Calculated properties

| formula | space group | system | experimental value | theory | remark | result |
|---|---|---|---|---|---|---|
| TaSbO5 | I4mm | at 10 GPa | - | LDA | - | volume 16.9 Å³ per atom |
| HfTi3O8 | Immm | - | - | r2SCAN | - | volume 10.9 Å³ per atom |
| ZnTe (zinc telluride) | F-43m | - | electronic permittivity 7.28 (300 K), refractive index 2.8 (zincblende, at 1030 nm) | PBEsol | doubtful | mean electronic relative permittivity 9.125; long-wavelength refractive index (mean over directions) 3.021 |
| 4H-SnSe2 | P63mc | - | SnSe2 (P-3m1): band gap 1.0 eV (n-type) | PBE+D3(BJ) | - | theoretical band gap 0.15 eV |